First-principles data

| Crystal | Space group | System | Theory | Remark | Result | measured |
|---|---|---|---|---|---|---|
| cubic Co4ScTi | F-43m, cubic | - | LDA (VWN) | - | density of electronic states g(E) within roughly 0.2 eV on either side of the Fermi level 1.114 states/eV per atom | - |
| tetragonal MgPt2SrTa | I-4m2, tetragonal | - | LDA | - | density of electronic states g(E) within roughly 0.2 eV on either side of the Fermi level 1.016 states/eV per atom | - |
| orthorhombic AgCu3Nb6 | Amm2, orthorhombic | -2.25% biaxial strain in the (010) plane | BLYP | - | density of electronic states g(E) within roughly 0.2 eV on either side of the Fermi level 0.587 states/eV per atom | - |
| cubic antiperovskite Ba3NSn | - | - | optB88-vdW | - | density of electronic states g(E) within roughly 0.2 eV on either side of the Fermi level 1.423 states/eV per atom | - |
| tetragonal As2Ca2GaIn | P4mm, tetragonal | at 3 GPa | r²SCAN+SOC | - | density of electronic states g(E) within roughly 0.2 eV on either side of the Fermi level 0.264 states/eV per atom | - |
| orthorhombic AlInScSn | Pmmm, orthorhombic | - | revTPSS | - | density of electronic states g(E) within roughly 0.2 eV on either side of the Fermi level 0.442 states/eV per atom | - |
| cubic MgMn4Nb | F-43m, cubic | - | WC | - | density of electronic states g(E) within roughly 0.2 eV on either side of the Fermi level 1.253 states/eV per atom; spin polarization near E_F -8.34 %; maximum atom-resolved spin moment 2.200 Bohr magnetons | - |
| monoclinic Ag3BiSe4 | C2/m, monoclinic | - | LDA | - | density of electronic states g(E) within roughly 0.2 eV on either side of the Fermi level 0.382 states/eV per atom | - |
| L12 FePt3 | - | +3% uniaxial strain along [110] | AM05 | not the ground state | density of electronic states g(E) within roughly 0.2 eV on either side of the Fermi level 1.213 states/eV per atom; average v_F 2.909 10⁵ m/s; spin polarization near E_F -43.60 %; maximum atom-resolved spin moment 3.242 Bohr magnetons | unstrained FePt3 (Cu3Au type, Pm-3m): ordered moment 3.3 μB (for Fe, atomically ordered, neutron diffraction) |
| tetragonal Ge2MoTaV2 | P4mm, tetragonal | - | HSE06 | - | density of electronic states g(E) within roughly 0.2 eV on either side of the Fermi level 0.540 states/eV per atom | - |
| tetragonal Ga3InY4 | P4/mmm, tetragonal | - | LDA | - | density of electronic states g(E) within roughly 0.2 eV on either side of the Fermi level 0.415 states/eV per atom | - |
| orthorhombic CHf3N3Zr | Pmmm, orthorhombic | - | r²SCAN+SOC | - | density of electronic states g(E) within roughly 0.2 eV on either side of the Fermi level 0.291 states/eV per atom | - |
| tetragonal FeRh4 | I4/m, tetragonal | - | HSE06 | not the ground state | density of electronic states g(E) within roughly 0.2 eV on either side of the Fermi level 0.654 states/eV per atom; spin polarization near E_F 12.21 %; maximum atom-resolved spin moment 3.719 Bohr magnetons | - |
| Zr2PdIn | P4/mmm | - | LDA | - | density of electronic states g(E) within roughly 0.2 eV on either side of the Fermi level 0.766 states/eV per atom; average v_F 3.757 10⁵ m/s | - |
| orthorhombic IrMoRhW | Pmmm, orthorhombic | - | r²SCAN+SOC | - | density of electronic states g(E) within roughly 0.2 eV on either side of the Fermi level 0.466 states/eV per atom; average v_F 7.109 10⁵ m/s | - |
| L10 IrV | P4/mmm, tetragonal | +1% biaxial strain in the (100) plane | GW (G0W0@PBE) | - | density of electronic states g(E) within roughly 0.2 eV on either side of the Fermi level 0.969 states/eV per atom; average v_F 4.618 10⁵ m/s | - |
| hexagonal BaCa | P6_3/mmc, hexagonal | on the lattice of BaSr | HSE06 | - | density of electronic states g(E) within roughly 0.2 eV on either side of the Fermi level 1.333 states/eV per atom; average v_F 2.887 10⁵ m/s | - |
| trigonal CGe3Si3Sn | P3m1, trigonal | - | r²SCAN | - | density of electronic states g(E) within roughly 0.2 eV on either side of the Fermi level 0.035 states/eV per atom | - |
| palladium | - | +1.6% uniaxial strain along [111], other dimensions held | r²SCAN-L | - | density of electronic states g(E) within roughly 0.2 eV on either side of the Fermi level 2.338 states/eV per atom; average v_F 2.699 10⁵ m/s; unscreened plasma energy averaged over polarisation directions 6.910 eV; in-plane Drude plasma frequency 7.007 eV; Drude ħω_p (c-axis component) 6.713 eV; directionally averaged resistivity–mean free path product 4.572 10⁻¹⁶ Ω m² | unstrained Pd (Fm-3m): plasma energy 5.5 eV, plasma energy 6.5 eV (crystalline, Drude fit), plasma energy 6.5 eV (crystalline, Drude range up to 0.16 eV, damping 0.16 eV, optical) |
| tetragonal IrPdPt2 | P4/mmm, tetragonal | - | LDA | - | density of electronic states g(E) within roughly 0.2 eV on either side of the Fermi level 1.692 states/eV per atom; average v_F 3.034 10⁵ m/s | - |
| orthorhombic C2GeSi7 | Imm2, orthorhombic | - | vdW-DF-cx | - | density of electronic states g(E) within roughly 0.2 eV on either side of the Fermi level 0.064 states/eV per atom | - |
| trigonal Ge3S2Se4 | P-3m1, trigonal | - | BEEF-vdW | - | density of electronic states g(E) within roughly 0.2 eV on either side of the Fermi level 0.220 states/eV per atom | - |
| HfTaSi | P4/nmm | - | r²SCAN | - | density of electronic states g(E) within roughly 0.2 eV on either side of the Fermi level 0.371 states/eV per atom; unscreened plasma energy averaged over polarisation directions 4.380 eV; in-plane Drude plasma frequency 4.951 eV; Drude ħω_p (c-axis component) 2.918 eV; directionally averaged resistivity–mean free path product 16.50 10⁻¹⁶ Ω m²; ρλ perpendicular to the c-axis 13.56 10⁻¹⁶ Ω m² | - |
| cubic Au2TiZn | Fm-3m, cubic | - | r²SCAN | - | density of electronic states g(E) within roughly 0.2 eV on either side of the Fermi level 0.522 states/eV per atom; average v_F 5.133 10⁵ m/s; unscreened plasma energy averaged over polarisation directions 4.947 eV; directionally averaged resistivity–mean free path product 11.56 10⁻¹⁶ Ω m² | - |